Calculated properties

trigonal AlGaN2 in P3m1, No. 156, (11-20)-oriented surface, t_film = 7.9 Å | PBEsol | electron affinity χ 3.61 eV
rhombohedral As3Cd4Cs in R-3m, No. 166, neutral point defect Vac_As (4-fold site), 32-atom simulation cell | r2SCAN | mean density of states in a window of roughly ±0.4 eV centred on E_F 0.091 states/eV per atom
STeTi, point defect P_S in a sheet, biaxially strained in plane by +3%, doped at 1 in 12 | PBEsol | a 3.626 angstrom | geometric thickness (center to center of the outermost atoms) 3.070 angstrom | mean dopant-site bond length (CN = 3) 2.381 angstrom | relative change in area per atom 0.000 %
rhombohedral GeSiSn2 in R3m, No. 160, (11-20)-oriented surface, 8.6 Å film with H-terminated surfaces | PBE (remark: doubtful: it includes the strain energy of another functional's geometry) | surface formation energy with respect to the bulk and H2 molecules 0.365 J/m2
3C-SiC in F-43m, (110) surface, 15.4 Å film, hydrogen-capped | rSCAN | ionization potential 5.33 eV
monoclinic AlGa2InO8Zn2 in C2/m, No. 12 | PBE+U | transverse elastic wave velocity in the polycrystal 3.644 km s⁻¹ | elastic-constant Debye temperature T_D 542.1 K
monoclinic S3SeSn4 in Pm, No. 6, atomically thin sheet, layer count 1 | LDA (remark: doubtful: it includes the strain energy of another functional's geometry) | E_form -0.40 eV per atom
B2 AlCo in Pm-3m, No. 221, (110)-oriented surface, t_film = 11.9 Å | PBEsol (remark: doubtful: it includes the strain energy of another functional's geometry) | surface energy per unit area 2.36 J/m2